Calculated properties

* alpha-ThSi2-type lanthanum digermanide (I41/amd, no. 141): r2SCAN unscreened plasma energy of free electrons 4.24 eV, least unscreened plasma energy over polarisations 3.97 eV, lowest plasmon 13.32 eV, plasmonic quality −ε1/ε2 at 633 nm 0.19, sunlight absorbed by an opaque piece 40 %, daylight through a 10 nm film 26 %
* YRuAl4 (Pmma, no. 51): r2SCAN unscreened plasma energy of free electrons 3.81 eV, least unscreened plasma energy over polarisations 3.21 eV, lowest plasmon 16.04 eV, sunlight absorbed by an opaque piece 47 %, daylight through a 10 nm film 23 %, width of hyperbolic range 0.00 eV